face-centered cubic Al, substitutional indium atom by PBEsol (remark: this method missed its lab check) -> Ω_rel 9.4 Å3, formation energy sensitivity to equibiaxial tensile strain in the (111) plane, ∂E_form/∂ε -54 meV/%, strain derivative of the defect formation energy under uniaxial tension along [100] -14 meV/%
wurtzite AlN [P63mc, no. 186], arsenic substitutional on aluminum, charge -1, spin 1/2, about Cs symmetry, nucleus: As with 2 N at 1.95 Å, part of the defect and with the most spin by DD-PBE0 on HSE06 geometries (remark: this charge is never the stable one; the isotropic part lacks core polarization) -> isotropic hyperfine coupling to arsenic-75 133 MHz, b(⁷⁵As) (anisotropic hf term, A∥ = a + 2b) 201 MHz
AlCTa2 [P63/mmc, no. 194], tungsten substitutional on tantalum by RPBE on r2SCAN geometries (remark: not checked against measurements) -> heat of solution of tungsten (references: bulk W and bulk Ta) 1.06 eV
the reaction HfHNCl* → HfHN* + Cl* on Hf/N-terminated HfN(100) by RPBE//rev-vdW-DF2 (remark: this method puts whole depositions too far uphill; the program warned about an electronic state) -> reaction energy E_rxn, non-interacting separate adsorbates 0.44 eV
methylated amorphous SiO2 (a model of SiOCH), with 2.8 Si-CH3 and 1.4 OH per nm², reaction OH* + PhSH → SPh* + H2O (PhSH = benzenethiol), 1.45 nm² cell by HSE06-D3(BJ)//r2SCAN+rVV10 (remark: r2SCAN+rVV10 missed its lab check on barriers; one patch of a glass that a learned potential made; the slab may have a lower form) -> ETS − EIS, with the adsorbed state as initial state (IS) 1.90 eV, ETS relative to the separated reactants 0.92 eV
zinc-blende AsGa, tin substitutional on arsenic, q = -1 by r2SCAN (remark: such values missed their lab check; one k-point can split like atoms by about 0.3 eV) -> initial-state As 3d core-level binding-energy shift relative to the perfect crystal, averaged over 3 atoms 4.0 Å from the defect center -0.27 eV, initial-state As 3d core-level binding-energy shift relative to the perfect crystal, averaged over 9 atoms 4.1 Å from the defect center -0.27 eV
bare Si(001)-2×1, band of the wag of SiH2 bonded to C and Si (mixed with the rock of CH3 bonded to Si; one mode per cell) at the reacting site after the step SiH3CH3(g) → SiH2CH3* + H* (at the two atoms of one dimer (bare Si and bare Si)), cell covering 2.4 square nanometres by rev-vdW-DF2 (remark: the product may have lower forms) -> vibrational frequency in the harmonic approximation 649 1/cm
amorphous SiOCN with 11% H (modelled as Si40O40N18C10H14), reaction Si-N + HCl → Si-Cl + H-N of one molecule with one Si-N bond, at one 1.72 Å bond picked for a low transition state, with the attacked Si bonded to 1 O and 3 N, and the leaving N to 1 H and 2 Si at angles of 116° and 116° to the bond, in the product by r2SCAN+rVV10 (remark: the glass is a bond-switching model; the attacked bond doesn't fully break) -> Bader atomic charge Q of the attacked silicon centre 3.10 e, atoms-in-molecules (AIM) net charge of the leaving nitrogen -1.73 e, net Bader charge on the reacting molecule's Cl -0.76 e, AIM charge on the hydrogen atom being transferred 0.49 e
gas-phase reaction Ga(iPr)Cl2 → GaCl2 + iPr by PBE0-D3(BJ) (remark: not checked against measurements) -> bond dissociation enthalpy, ΔH_298 267.4 kJ/mol, reaction entropy change at 298 K, 1 bar 184 J/(mol K)
a-InZnO (In:Zn = 1:3), O atom (bonded to 4 Zn; 3.06 Å from the defect) at an O vacancy holding one H (charge +1; as H on metal; the missing O was bonded to 4 Zn; nearest metals Zn at 1.7 Å, Zn at 2.0 Å, Zn at 2.4 Å, Zn at 2.6 Å and Zn at 3.4 Å) by HSE06 on r2SCAN geometries (remark: such values missed their lab check; a learned potential made the glass; includes a lasting rearrangement of the glass) -> oxygen-17 quadrupolar coupling C_Q -2.20 MHz
β-Si3N4(0001) surface with 6.0 NH2 and 6.0 NH groups per nm², surface N atom (bonded to H and Si, and to Hf of the adsorbate; accepting an H bond from N; 0.1 Å above the adsorbate-free surface's top heavy atom) beside the adsorbed product of the step N-H* + Hf(NEtMe)4 → N-Hf(NEtMe)3* + HNEtMe, adsorbate coverage of 0.67 per nm² by r2SCAN ΔSCF on r2SCAN+rVV10 geometries (remark: its lab check passed, but had no case like this; the product may have lower forms) -> BE(N 1s) relative to E_vac of the surface prior to adsorption (single-line experimental calibration) 400.27 eV, N 1s chemical shift referenced to the substrate's own N 1s line -0.15 eV, N 1s XPS shift due to initial-state effects, measured from the substrate's own peak -0.18 eV, N 1s final-state shift vs. the substrate line 0.03 eV
(20-25)[1-210] symmetric tilt grain boundary in hcp Zr by r2SCAN (remark: not checked against measurements) -> ideal work of cleavage of the bulk crystal on the GB planes 3.69 J m-2